Computed values

- wurtzite AlN (P63mc), interstitial Ta: HSE distance from the Ta atom to its nearest neighbour, N (charge -2) 2.04 Å